r²SCAN run on Al5CoFe4 (P4/mmm) finished: largest atomic moment = 2.18 μB, magnetisation = 0.00 T, size of the spin polarisation at Fermi level = 0.00 %, lead of parallel spins over the best other order = -51 meV per magnetic atom
r²SCAN run on HfY5N6 (C2/m) finished: shear modulus = 140 GPa, Young's modulus = 335 GPa
HSE06 run on WTe3O12 (P-1) finished: calculated band gap = 3.58 eV
r²SCAN+U run on AlW3O8 (P-1) finished: net magnetic moment = 0.00 μB per atom
r²SCAN run on NaNi2Al9 (P6/mmm) finished: net magnetic moment = 0.00 μB per atom
r²SCAN+rVV10 run on SnZnF4 (Pnna) finished: net magnetic moment = 0.00 μB per atom
r²SCAN run on Sn15FeBi16O56 (P-1) (remark: the magnetic order is undecided) finished: net magnetic moment = 0.05 μB per atom
r²SCAN run on Sc4Ni3Ru (P4/mmm), (110) surface (remark: on (110), S next to Ru and Sc, H to Ni and Sc) finished: energy of H2S's fragments side by side in r2SCAN = -3.13 eV
G0W0@r²SCAN run on Zn(NO3)2·2H2O (P21/c) finished: calculated band gap by G0W0 = 7.44 eV
r²SCAN run on Lu2Ru2O7 (Fd-3m), interstitial B finished: volume that one added B atom takes up = 8.7 Å³, change of the cell's net moment with one B atom added = 0.93 μB
r²SCAN run on Zn2PtSr3 (Pnma) finished: density = 5.49 g/cm³, energy above competing phases = 27 meV/atom, cohesive energy = 2.80 eV/atom, states at Fermi level = 0.51 per eV per atom
PBEsol run on Sc11Ge10 (I4/mmm) finished: density = 5.17 g/cm³, energy above competing phases = 14 meV/atom, states at Fermi level = 0.70 per eV per atom
r²SCAN+U run on (0001)-oriented Ti3La4O12 surface (R-3) finished: adsorption energy of H on an anion = 0.47 eV
r²SCAN+D4 run on GeNb3Te6 (Pnma) finished: formation energy = -0.55 eV per atom
r²SCAN run on In2PbO5 (Cmcm) finished: net magnetic moment = 0.00 μB per atom
r²SCAN+U run on FeCu8Sr7O16 (Fmm2) (remark: the magnetic order is undecided) finished: largest atomic moment = 3.49 μB, magnetisation = 0.11 T, lead of parallel spins over the best other order = 1 meV per magnetic atom